First-principles data

sapphire (Al2O3), complex formed by a Hf atom occupying an Al lattice site and a vacancy on the Al sublattice, in its lowest form at each charge by DFT-r2SCAN (remark: the supercell may bias an open shell's anisotropy; not checked against measurements) → lowest principal value of the elastic dipole (positive if it expands the crystal) (charge -1, Fermi level at the valence band top) 13.3 eV, middle principal value of the elastic dipole (positive if it expands the crystal) (charge -1, Fermi level at the valence band top) 20.0 eV, highest principal value of the elastic dipole (positive if it expands the crystal) (charge -1, Fermi level at the valence band top) 26.2 eV